First-principles data

We ran r2SCAN+D3(BJ)-ATM on K2LiAlH6 (Fm-3m, no. 225) (+1.6% biaxial strain in the (001) plane) and found that its atomic volume is 11.7 Å^3/atom.